Computed values

- a-InGaZnO4 cooled at a rate of 270 × 10¹² K/s, O atom (neighbours Ga at 1.80 Å (which has 4 O), In at 2.05 Å (5 O), In at 2.21 Å (5 O); 3.08 Å from the defect) at interstitial H (charge -1; as H on metal; nearest metals In at 1.8 Å, In at 2.8 Å, Zn at 3.1 Å, Ga at 3.1 Å and Zn at 3.3 Å): HSE06 on r2SCAN geometries (remark: such values missed their lab check; a learned potential made the glass; usually not the lowest form at this charge) ¹⁷O C_Q 5.67 MHz, η_Q 0.58
- amorphous oxide with a metal composition of In:Ga:Zn = 5:1:6, O atom (bonded to 2 In and 1 Zn; 2.47 Å from the defect) at an O vacancy holding two H (charge +2; as one H on metal and a hydroxyl; the missing O was bonded to 3 In; nearest metals In at 2.0 Å, In at 2.3 Å, In at 2.6 Å, In at 2.9 Å and In at 3.3 Å): r2SCAN (remark: such values missed their lab check; a learned potential made the glass) ¹⁷O C_Q -5.03 MHz, η_Q 0.85